Calculated properties

1. Hf–O bond cleavage of the Hf(OH)<sub>3</sub>–OZr(OH)<sub>3</sub> cluster (a doped/mixed HfO<sub>2</sub> model) by H<sub>2</sub>O<sub>2</sub> in water, O–O bond retained, microsolvated by 3 additional H2O, etchant at 1 M, associative route (new group binds the metal first), not the lowest identified: ωB97M-V/C-PCM//B3LYP-D4 (remark: this method missed its lab check; the metal has fewer neighbors than in many solids, so may react far more easily than its film; the metal may hold too few waters; ωB97M-V's barriers on metals are below measured ones; forms with a further bridge, which can be much lower, were left out) activation free energy at 25 °C (largest rise from the reactants or any earlier minimum) 65.5 kJ/mol
2. aqueous-phase scission of the tin–oxygen bond in Sn(OH)<sub>3</sub>-OSn(OH)<sub>3</sub> (a molecular model for SnO<sub>2</sub>) by the HF<sub>2</sub>⁻ ion, explicit solvation by 2 further H2O, 1 mol dm⁻³ etchant, mechanism in which the metal first coordinates the new ligand: ωB97M-V/SMD//B3LYP-D4 (remark: this method missed its lab check; the metal has fewer neighbors than in many solids, so may react far more easily than its film; the metal may hold too few waters; ωB97M-V's barriers on metals are below measured ones; forms with a further bridge, which can be much lower, were left out) activation free energy at 25 °C (largest rise from the reactants or any earlier minimum) 53.0 kJ/mol, log10 k (Eyring, per bond, k in s⁻¹, 25 °C, 1 M etchant) 3.5
3. HCl-assisted oxidation by H<sub>2</sub>O<sub>2</sub> in water of the Ge-Si bond in a GeH(SiH<sub>3</sub>)(OH)-SiH<sub>3</sub> cluster representing SiGe, stepwise oxidation, alternative to the lowest path found, 3 added explicit waters, 1 M preassembled etchant: LC-ωPBE-D3(BJ)/SMD//B3LYP-D4 (remark: this method missed its lab check; ωB97M-V's barriers for Ge and SiGe are far above those from measured etch rates) activation free energy at 25 °C (largest rise from the reactants or any earlier minimum) 114.8 kJ/mol
4. aqueous-phase scission of the silicon–oxygen bond in Si(OH)F<sub>2</sub>-OSiH<sub>3</sub> (a molecular model for SiO<sub>2</sub>) by the OH⁻ ion, no additional explicit H2O molecules, 1 mol/L etchant, associative route: PBE0-D3(BJ)/SMD//B3LYP-D4 (remark: this method missed its lab check; with so few waters the barrier may be far off) activation free energy at 25 °C (largest rise from the reactants or any earlier minimum) 74.5 kJ/mol, log10 k (Eyring, per bond, k in s⁻¹, 25 °C, 1 M etchant) -0.3